Formula; Space group; System; Method; Remark; Hafnium-177 hyperfine interaction tensor eigenvalue closest to zero [MHz]; ¹⁷⁷Hf principal hyperfine coupling constant (middle by magnitude) [MHz]; ¹⁷⁷Hf principal hyperfine coupling constant (largest in magnitude) [MHz]
HfO2; Pca21; vacancy of O next to a vacancy of O, charge +1, spin 1/2, on the O site with 3 Hf at a mean 2.10 Å and the O site with 4 Hf at a mean 2.18 Å, about C1 symmetry, nucleus: Hf with 6 O at 2.10 to 2.21 Å, with the most spin; HSE06; "hardly checked against measurements for such a metal; the electron may be partly the host's own; the orbital term is left out, and may be large; the isotropic part lacks core polarization"; 153; 155; 189